{"formula": "LaBi₃S₆", "sg": "Pmn2₁", "xc": "r²SCAN+rVV10", "net magnetic moment [μB/atom]": 0.0}
{"formula": "TlMo2S4", "sg": "P-3m1", "xc": "r²SCAN", "net magnetic moment [μB/atom]": 0.0}
{"formula": "HfZrS", "sg": "P-3m1", "xc": "r²SCAN", "net magnetic moment [μB/atom]": 0.0}
{"formula": "KAgZnS₂", "sg": "P3m1", "xc": "r²SCAN", "net magnetic moment [μB/atom]": 0.0}
{"formula": "Hg₂CdSbF₆", "sg": "P-31m", "xc": "r²SCAN+rVV10", "net magnetic moment [μB/atom]": 0.0}
{"formula": "GeAs₂S", "sg": "Pmn2₁", "xc": "r²SCAN+rVV10", "net magnetic moment [μB/atom]": 0.0}
{"formula": "LiReCo₃P₁₂", "sg": "R-3", "xc": "r²SCAN", "net magnetic moment [μB/atom]": 0.0}
{"formula": "Nb2CN", "sg": "I41/amd", "xc": "r²SCAN", "net magnetic moment [μB/atom]": 0.0}
{"formula": "KOCN", "sg": "R-3m", "xc": "r²SCAN", "net magnetic moment [μB/atom]": 0.0}
{"formula": "InSb₅", "sg": "P-3m1", "xc": "r²SCAN+rVV10", "net magnetic moment [μB/atom]": 0.0}
{"formula": "YMnH₈", "sg": "Fm-3m", "xc": "GGA-PBEsol", "net magnetic moment [μB/atom]": 0.0}
{"formula": "Ta2Nb", "sg": "Fmmm", "xc": "r²SCAN", "net magnetic moment [μB/atom]": 0.0}
{"formula": "CsInMo2O8", "sg": "R-3", "xc": "r²SCAN", "net magnetic moment [μB/atom]": 0.0}
{"formula": "NaZn₂ScS₄", "sg": "Pmn2₁", "xc": "r²SCAN", "net magnetic moment [μB/atom]": 0.0}
{"formula": "TiGe₂O₆", "sg": "C2", "xc": "r²SCAN", "net magnetic moment [μB/atom]": 0.0}
{"formula": "Cs₂TeI₆", "sg": "Fm-3m", "xc": "r²SCAN+rVV10", "net magnetic moment [μB/atom]": 0.0}
{"formula": "PdPtCuGa", "sg": "P4/nmm", "xc": "r²SCAN", "net magnetic moment [μB/atom]": 0.0}
{"formula": "LiZn₁₂", "sg": "I4/mmm", "xc": "r²SCAN", "net magnetic moment [μB/atom]": 0.0}
{"formula": "K₂(NO₂)Cl", "sg": "Pmc2₁", "xc": "HSE06+D3", "net magnetic moment [μB/atom]": 0.0}
{"formula": "Ag3O2", "sg": "R-3m", "xc": "r²SCAN", "remark": "the magnetic order is undecided", "net magnetic moment [μB/atom]": 0.1}
{"formula": "LiAgBr2", "sg": "R-3m", "xc": "r²SCAN", "net magnetic moment [μB/atom]": 0.0}
{"formula": "Sr₂AsCl", "sg": "R-3m", "xc": "r²SCAN", "net magnetic moment [μB/atom]": 0.0}
{"formula": "zinc blende InP", "sg": "F-43m", "xc": "HSE", "net magnetic moment [μB/atom]": 0.0}
{"formula": "Be₂Al₂Te₅", "sg": "Imm2", "xc": "r²SCAN", "net magnetic moment [μB/atom]": 0.0}